Hf2Zr2Co4ZnCd (#5) by BEEF-vdW -> enthalpy of formation -0.25 eV/atom